Q: What does r2SCAN+rVV10 give for a surface O atom (bonded to H and 3 Hf; donating an H bond to Cl; 1.1 Å below the adsorbate-free surface's top heavy atom) beside reacted SiMeCl3 (split into CH3Cl2Si (on Hf and O) and Cl (on Hf)) on hydroxylated monoclinic HfO2(-111), with 2.3 terminal OH and 2.3 bridging OH per nm² (coverage 0.76 per nm²) (remark: other products may be lower)?
A: The bond length O-H is 0.98 Å, the shortest bond length O-Hf is 2.20 Å, the longest bond length O-Hf is 2.43 Å and the hydrogen-bond length from H to its acceptor (donated to Cl) is 2.29 Å.

Q: What does r2SCAN+rVV10 give for an O atom (in C3H8O3V; bonded to H and V; donating an H bond to O) of the adsorbed product of the step O-VO(OiPr)2* + H2O → O-VO(OH)(OiPr)* + iPrOH (earlier: VO(OiPr)3 binds at O-H and loses OiPr as iPrOH) on OH-terminated α-cristobalite SiO₂(101) bearing 4.9 single Si–OH groups per square nanometer (coverage 0.61 × 10¹⁴ cm⁻²) (remark: the product may have lower forms)?
A: The bond length O-H is 0.98 Å, the bond length O-V is 1.77 Å, the hydrogen-bond length from H to its acceptor (donated to O) is 1.90 Å and the height above the adsorbate-free surface's top heavy atom is 1.8 Å.